## ilmenite zinc metastannate
HSE06 results
lattice thermal conductivity in its best direction at 300 K by the Boltzmann equation in HSE06: 7.25 W/(m K)

## InAuZr (space group F-43m)
HSE06 results
lattice thermal conductivity in its best direction at 300 K by the Boltzmann equation in HSE06: 13.61 W/(m K)
rise in the lattice thermal conductivity in HSE06 at 300 K with one isotope of each element: 1.04 %

## ordered Mg0.75Zn0.25O (space group Pm-3m), temperature: 300
HSE06 results
lattice thermal conductivity in its best direction at 300 K by the Boltzmann equation in HSE06: 22.16 W/(m K)
mean lattice thermal conductivity with one isotope of each element at 300 K by the Boltzmann equation in HSE06: 22.93 W/(m K)
share of the heat-carrying phonons' scattering that is by four-phonon collisions at 300 K by the Boltzmann equation in HSE06: 8.1 %
free path beyond which half of the heat is carried at 300 K by the Boltzmann equation in HSE06: 139.7 nm
lattice thermal conductivity along a at 300 K by the Boltzmann equation in HSE06: 22.16 W/(m K)
lattice thermal conductivity along b at 300 K by the Boltzmann equation in HSE06: 22.16 W/(m K)

## GaMg2CuS4 (space group I-42m)
HSE06 results
lattice thermal conductivity in its best direction at 300 K by the Boltzmann equation in HSE06: 5.88 W/(m K)